{"compound": "PtFeMn2", "space_group": "I-4m2, tetragonal", "method": "DFT (r2SCAN)", "bulk modulus B [GPa]": 139}
{"compound": "Pd4ScCa3", "space_group": "P4/mmm, tetragonal", "method": "DFT (r2SCAN)", "bulk modulus B [GPa]": 70}